Computed values

PBEsol predicts that ZnTe in F-43m has a lattice constant a of 6.069 Å. In the lab, it shows a = 6.09 Å (zincblende, 300 K).
PBEsol gives Pca2₁ ZrO2 with Y on 6.25% and W on 3.12% of the cation sites (no applied stress, one SQS realization with cell contents Zr29Y2WO64) (remark: not checked against measurements) a lattice constant a of 5.266 Å, a lattice constant b of 5.063 Å and a lattice constant c of 5.084 Å.
r2SCAN predicts that layered hexagonal (held flat) AlN with Zn on 8.33% of the cation sites and Ti on 8.33% of the cation sites (clamped to the wurtzite phase's (0001) plane at -3% biaxial strain, one quasi-random Al40Zn4Ti4N48 cell) (remark: not checked against measurements) has a lattice constant a of 3.047 Å and a lattice constant c of 4.697 Å.
r2SCAN+rVV10 gives layered hexagonal (held flat) AlN with Ca on 6.25% of the cation sites and compensating vacancies on 2.08% of the N sites (stress-free, one quasi-random Al45Ca3N47 cell) (remark: not checked against measurements) a lattice constant a of 3.334 Å and a lattice constant c of 4.187 Å.
r2SCAN+rVV10 gives rs-ZnO with 25 cation% Li and 25 cation% Y (no applied stress, one SQS realization with cell contents Zn24Li12Y12O48) (remark: not checked against measurements) a lattice constant a of 4.417 Å.
r2SCAN+rVV10 gives perovskite-type BaTiO3 in which calcium replaces 6 of the barium atoms and zirconium replaces 6 of the titanium atoms in 8 formula units (one SQS supercell, zero stress, Cc symmetry, a_pc ≤ b_pc ≤ c_pc) (remark: not checked against measurements) a lattice constant a of 4.006 Å, a lattice constant b of 4.006 Å, a lattice constant c of 4.036 Å and a volume per formula unit of 64.76 Å³.
LDA predicts that wz-ZnO with a cation-site Cd concentration of 8.33% ((0001) film, ε_xx = ε_yy = +2%, single SQS cell (Zn44Cd4O48)) (remark: not checked against measurements) has a lattice constant a of 3.282 Å and a lattice constant c of 5.073 Å.
PBEsol predicts that BaZrO3 (perovskite, 8 f.u.) with 1 Y-for-Zr and 1 Ta-for-Zr substitutions (minimum-energy configuration among those sampled, fully optimized, P4/m symmetry, a ≤ b ≤ c in pseudocubic notation) (remark: not checked against measurements) has a lattice constant a of 4.172 Å, a lattice constant b of 4.172 Å, a lattice constant c of 4.205 Å, a volume per formula unit of 73.19 Å³ and a mean bond angle at the anions that join octahedra of 171.7 degrees.
r2SCAN+rVV10 predicts that Zn/Ge co-doped zinc-blende GaN (8.33% Zn and 8.33% Ge, as fractions of cation sites) (no applied stress, one SQS realization with cell contents Ga40Zn4Ge4N48) (remark: not checked against measurements) has a lattice constant a of 4.491 Å.
r2SCAN+rVV10 predicts that a rutile TiO2 supercell (16 formula units) with 1 P substituting for Ti and 1 N for O (most stable ordering identified (Cm), optimized at zero stress, undistorted rutile axes labeled so that a ≤ b) (remark: not checked against measurements; the rutile cell is partly reconstructed; the rutile cell can't hold a distortion that may lower it) has a lattice constant a of 4.597 Å, a lattice constant b of 4.653 Å, a lattice constant c of 2.951 Å and a volume per formula unit of 31.56 Å³.
LDA predicts that Be/Zr co-doped zinc-blende GaN (8.33% Be and 8.33% Zr, as fractions of cation sites) (no applied stress, one SQS realization with cell contents Ga40Be4Zr4N48) (remark: not checked against measurements) has a lattice constant a of 4.456 Å.
r2SCAN+rVV10 predicts that layered hexagonal AlN co-doped with 2.08 cat% Li and 4.17 cat% Ti, held flat (no applied stress, one SQS realization with cell contents Al45Ti2LiN48) (remark: not checked against measurements) has a lattice constant a of 3.299 Å and a lattice constant c of 4.144 Å.